DFT-HSE06 run on AlN2Y (space group Pna21) finished: complexity factor of the electrons in HSE06 = 1.8, electron mass in HSE06, in the lightest direction = 0.57 mₑ, electron mass in HSE06, in the heaviest direction = 1.19 mₑ, least vertical distance from the electrons' band to the next, near its edge, in HSE06 = 0.54 eV, assured complexity factor of the electrons in HSE06 = 1.8, assured density-of-states mass of the electrons in HSE06 = 1.27 mₑ
DFT-HSE06 run on Bi7O24PrSn6 (space group P1) (remark: without spin-orbit coupling) finished: complexity factor of the electrons in HSE06 = 1.1, electron mass in HSE06, in the lightest direction = 0.54 mₑ, electron mass in HSE06, in the heaviest direction = 4.07 mₑ, least vertical distance from the electrons' band to the next, near its edge, in HSE06 = 0.38 eV, assured complexity factor of the electrons in HSE06 = 1.1, assured density-of-states mass of the electrons in HSE06 = 0.85 mₑ
DFT-HSE06 run on dicalcium silicate (space group Pbam) finished: complexity factor of the electrons in HSE06 = 1, electron mass in HSE06, in the lightest direction = 0.39 mₑ, electron mass in HSE06, in the heaviest direction = 0.75 mₑ, least vertical distance from the electrons' band to the next, near its edge, in HSE06 = 1.06 eV, assured complexity factor of the electrons in HSE06 = 1, assured density-of-states mass of the electrons in HSE06 = 0.53 mₑ
DFT-HSE06 run on baddeleyite-type tantalum oxynitride finished: complexity factor of the electrons in HSE06 = 0.9, electron mass in HSE06, in the lightest direction = 0.79 mₑ, electron mass in HSE06, in the heaviest direction = 1.10 mₑ, least vertical distance from the electrons' band to the next, near its edge, in HSE06 = 0.48 eV, assured complexity factor of the electrons in HSE06 = 0.9, assured density-of-states mass of the electrons in HSE06 = 0.92 mₑ